When As (R-3m) is measured, the cohesive energy is 302.5 kJ/mol (atomisation enthalpy). When As (grey metallic (rhombohedral), R-3m) is measured, the density is 5.72 g/cm³. PBE gives As in I41/amd a density of 6.14 g/cm³, an E_hull (compound itself excluded from the hull) of 234 meV per atom, a cohesive energy per atom of 2.73 eV atom⁻¹ and a D(EF) of 0.45 per eV per atom.

r2SCAN predicts that Ga2Ru2MnGe2 in No. 80 has a density of 7.69 g/cm³, an E_hull (compound itself excluded from the hull) of 205 meV per atom, a cohesive energy per atom of 4.32 eV atom⁻¹ and a D(EF) of 0.17 per eV per atom.

r2SCAN predicts that Sc2Al4O9 in P-3c1 has a density of 3.97 g/cm³ and a cohesive energy per atom of 6.62 eV atom⁻¹.

r2SCAN gives CaLiC2N in No. 1 a density of 2.26 g/cm³ and a cohesive energy per atom of 5.21 eV atom⁻¹.

r2SCAN+rVV10 predicts that Al3Bi2Na2F17 in No. 12 has a density of 4.90 g/cm³, an E_hull (compound itself excluded from the hull) of 52 meV per atom and a cohesive energy per atom of 4.72 eV atom⁻¹.

r2SCAN gives Cr2SiB2 in No. 194 a density of 5.28 g/cm³, an E_hull (compound itself excluded from the hull) of 75 meV per atom, a cohesive energy per atom of 5.08 eV atom⁻¹ and a D(EF) of 0.43 per eV per atom.

r2SCAN+rVV10 gives Hf7O11N2 in No. 1 a density of 10.63 g/cm³, an E_hull (compound itself excluded from the hull) of 46 meV per atom and a cohesive energy per atom of 7.87 eV atom⁻¹.

r2SCAN gives LiYBr2 in P63/mmc a density of 4.62 g/cm³ and a cohesive energy per atom of 3.53 eV atom⁻¹.

r2SCAN+U predicts that Fe3Co2Cs3O10 in No. 5 has a density of 3.97 g/cm³.

r2SCAN gives MgOsGe2 in P42/mnm a density of 8.40 g/cm³, an E_hull (compound itself excluded from the hull) of 139 meV per atom and a cohesive energy per atom of 4.42 eV atom⁻¹.

r2SCAN+U gives SnFeF5 in No. 79 a density of 4.10 g/cm³ and an E_hull (compound itself excluded from the hull) of 140 meV per atom.

PBE gives Lu2MgS4 in Fd-3m a density of 5.01 g/cm³, an E_hull (compound itself excluded from the hull) of -11 meV per atom and a cohesive energy per atom of 5.03 eV atom⁻¹.

r2SCAN gives Mn6NbGe6 in No. 71 a density of 7.85 g/cm³, an E_hull (compound itself excluded from the hull) of 58 meV per atom, a cohesive energy per atom of 3.94 eV atom⁻¹ and a D(EF) of 0.37 per eV per atom.

r2SCAN predicts that PbPtLa in No. 194 has a density of 11.79 g/cm³, an E_hull (compound itself excluded from the hull) of 105 meV per atom, a cohesive energy per atom of 5.05 eV atom⁻¹ and a D(EF) of 0.48 per eV per atom.

When KAgSe (PbFCl type, P4/nmm) is measured, the density is 4.84 g/cm³ (X-ray density, X-ray diffraction). r2SCAN+rVV10 predicts that KAgSe in P63/mmc has a density of 4.73 g/cm³, an E_hull (compound itself excluded from the hull) of -20 meV per atom and a cohesive energy per atom of 3.07 eV atom⁻¹.

r2SCAN gives AuCuPdMg in No. 119 a density of 10.84 g/cm³, a cohesive energy per atom of 3.68 eV atom⁻¹ and a D(EF) of 0.269 per eV per atom.

PBEsol predicts that CuSrF4 in No. 140 has a density of 4.48 g/cm³.

r2SCAN+rVV10 predicts that RbLi2YSb2 in P-3m1 has a density of 4.22 g/cm³, an E_hull (compound itself excluded from the hull) of -1 meV per atom and a cohesive energy per atom of 3.26 eV atom⁻¹.

r2SCAN predicts that InPt2Mg in No. 139 has a density of 13.33 g/cm³, a cohesive energy per atom of 4.62 eV atom⁻¹ and a D(EF) of 0.22 per eV per atom.

r2SCAN gives Pb7Tl2Na2Cs4 in No. 1 a density of 5.94 g/cm³, an E_hull (compound itself excluded from the hull) of 21 meV per atom and a cohesive energy per atom of 2.21 eV atom⁻¹.

r2SCAN predicts that FeNiAl2 in Pmmm has a density of 5.74 g/cm³, a cohesive energy per atom of 4.57 eV atom⁻¹ and a D(EF) of 0.374 per eV per atom.

PBE gives SnAuF8 in No. 8 a density of 3.93 g/cm³, an E_hull (compound itself excluded from the hull) of 7 meV per atom and a cohesive energy per atom of 3.17 eV atom⁻¹.

optB86b-vdW predicts that PtFr2Te2 in No. 71 has a density of 7.67 g/cm³ and an E_hull (compound itself excluded from the hull) of -41 meV per atom.

r2SCAN predicts that NiVB in No. 62 has a density of 7.09 g/cm³, an E_hull (compound itself excluded from the hull) of 36 meV per atom, a cohesive energy per atom of 5.75 eV atom⁻¹ and a D(EF) of 0.19 per eV per atom.

Measurements on BiSBr (Pnma) find a density of 6.83 g/cm³ (298 K, X-ray). r2SCAN+rVV10 predicts that demicheleite-(Br) (BiSBr) in Pnma has a density of 6.50 g/cm³, an E_hull (compound itself excluded from the hull) of -41 meV per atom and a cohesive energy per atom of 3.02 eV atom⁻¹.

r2SCAN+rVV10 predicts that Al2Mg2Se5 in No. 4 has a density of 3.64 g/cm³, an E_hull (compound itself excluded from the hull) of 16 meV per atom and a cohesive energy per atom of 3.94 eV atom⁻¹.

r2SCAN+U+rVV10 predicts that CaCrB2O5 in P-1 has a density of 3.16 g/cm³ and an E_hull (compound itself excluded from the hull) of 85 meV per atom.

As measured, MoKCs2F6 (Fm-3m) has a density of 4.32 g/cm³ (elpasolite, powder). PBE gives MoKCs2F6 in No. 225 a density of 4.17 g/cm³, an E_hull (compound itself excluded from the hull) of -14 meV per atom and a cohesive energy per atom of 4.21 eV atom⁻¹.

r2SCAN+rVV10 predicts that KNa2TlBr4 in R-3m has a density of 4.17 g/cm³, an E_hull (compound itself excluded from the hull) of 21 meV per atom and a cohesive energy per atom of 3.05 eV atom⁻¹.

r2SCAN predicts that MnZnS2 in No. 26 has a density of 3.73 g/cm³, an E_hull (compound itself excluded from the hull) of 11 meV per atom and a cohesive energy per atom of 3.69 eV atom⁻¹.

r2SCAN+U predicts that CoBaIO6 in No. 149 has a density of 5.39 g/cm³ and an E_hull (compound itself excluded from the hull) of -56 meV per atom.

r2SCAN predicts that Bi2MgHfO6 in R3 has a density of 8.82 g/cm³, an E_hull (compound itself excluded from the hull) of 39 meV per atom and a cohesive energy per atom of 5.30 eV atom⁻¹.